According to RPBE on rescaled PBEsol geometries, adsorbed atomic H on the (110) surface of RuAl in Pm-3m (unreconstructed, with the step along [1-11], on the vicinal (5 4 -1) surface with terraces 10.9 Å wide, one H per 10.3 Å of step, with H in the terrace's middle, bonded to 2 Ru of the terrace) (remark: not checked against measurements) has a relative energy ΔE with respect to the most favorable terrace site of 0.01 eV.